First-principles data

Task: estimate the r2SCAN with semicore states result for an O atom (bonded to 2 In and 1 Ga at 1.85 to 2.17 Å) in amorphous InGaZnO4 of low density (4.75 g/cm³) (defect-free, quenched sample 8) (remark: such values missed their lab check; a learned potential made the glass).
Answer: ¹⁷O C_Q 5.72 MHz